Simulation summary

Crystal	Symmetry	Case	Method	Remark	Result
m-HfO2	-	defect pair of a lanthanum-on-hafnium substitution and a silicon-on-hafnium substitution (La_Hf–Si_Hf), charge 0, spin 1/2, about C1 symmetry, nucleus: Si with 5 O at 1.67 to 1.84 Å, part of the defect, 2.99 Å from the atom with the most spin	r2SCAN on HSE06 geometries	a lower, rearranged state exists	local spin population from Voronoi analysis -0.004 electrons
α-Al2O3	R-3c	C on O's site next to Y on Al's site, charge -1, spin 1/2, about C1 symmetry, nucleus: Y with 5 O at 2.07 to 2.29 Å and 1 C at 2.20 Å, part of the defect, 2.2 Å from the atom with the most spin	hybrid DFT (HSE06)	-	local spin population from Voronoi analysis 0.071 electrons; N_s↑ − N_s↓ in the atom's PAW sphere 0.017 electrons; integrated p spin density inside the atomic PAW sphere 0.067 electrons; d-projected spin magnetization within the atom's PAW sphere 0.071 electrons; f-electron spin density integrated over the atomic PAW sphere 0.014 electrons
monoclinic ZrO2	P21/c	Ga on Zr's site next to a vacancy of O, charge -2, spin 1/2, on the O site with 3 Zr at a mean 2.09 Å, about C1 symmetry, nucleus: Zr with 6 O at 2.11 to 2.26 Å, with the most spin	r2SCAN on HSE06 geometries	-	local spin population from Voronoi analysis 0.391 electrons
4H-SiC	P63mc	S on C's site next to a vacancy of Si, 4H polytype, charge 0, spin 1, on the hexagonal site of C and the hexagonal site of Si, about Cs symmetry, nucleus: Si with 4 C at 1.83 to 1.91 Å, 1.83 Å from the atom with the most spin, mean of 2 alike, the higher in isotropic coupling's size of 2 such	PBEsol on HSE06 geometries	-	local spin population from Voronoi analysis 0.014 electrons
zincblende GaAs	-	defect pair of an oxygen-on-arsenic substitution and a silicon-on-arsenic substitution (O_As–Si_As), charge -1, spin 1/2, about C1 symmetry, nucleus: Ga with 4 As at 2.44 to 2.46 Å, 4.03 Å from the atom with the most spin	DD-PBE0 on HSE06 geometries	this charge is never the stable one	local spin population from Voronoi analysis 0.025 electrons
ordered Hf0.5Zr0.5O2	Pc	defect pair of a strontium-on-hafnium substitution and an yttrium-on-hafnium substitution (Sr_Hf–Y_Hf), polar orthorhombic phase, Hf and Zr in alternate (001) planes, charge 0, spin 1/2, about C1 symmetry, nucleus: Y with 8 O at 2.11 to 2.53 Å, part of the defect, 4.35 Å from the atom with the most spin	PBEsol on HSE06 geometries	a lower, rearranged state exists	local spin population from Voronoi analysis 0.001 electrons
diamond cubic Si	Fd-3m	defect pair of a substitutional aluminum atom and a substitutional selenium atom (Al_Si–Se_Si), charge 0, spin 1/2, about C3v symmetry, nucleus: Si with 4 Si at 2.36 Å, 3.86 Å from the atom with the most spin, mean of 3 alike	hybrid DFT (HSE06)	probably depends on the cell's size	local spin population from Voronoi analysis 0.009 electrons; N_s↑ − N_s↓ in the atom's PAW sphere 0.001 electrons; integrated p spin density inside the atomic PAW sphere 0.001 electrons
rutile SnO2	P4_2/mnm	calcium-on-tin substitution (Ca_Sn), charge -1, spin 1/2, about Cs symmetry, nucleus: Sn with 6 O at 2.06 to 2.08 Å, 3.58 Å from the atom with the most spin	DD-PBE0 on HSE06 geometries	-	local spin population from Voronoi analysis 0.000 electrons
hexagonal La2O3	-	defect pair of a silicon-on-lanthanum substitution and an oxygen interstitial (Si_La–O_i), charge 0, spin 1/2, about C1 symmetry, nucleus: La with 8 O at 2.40 to 2.80 Å, 2.79 Å from the atom with the most spin, mean of 2 alike	DD-PBE0 on HSE06 geometries	this charge is never the stable one	local spin population from Voronoi analysis -0.007 electrons